We ran ωB97X-D3(BJ) on the gas-phase addition of Si2H6 to WOF4 to form W(SiH3O)(SiH3)F4 and found that its Hirshfeld charge on the W in the first reactant is 1.01 e, its Si-Si distance (reacting bond in the second reactant) is 2.33 Å, its Si-Si Mayer bond order (reacting bond in the second reactant) is 0.95 and its Hirshfeld charge on the Si at the reaction site in the second reactant is 0.2 e.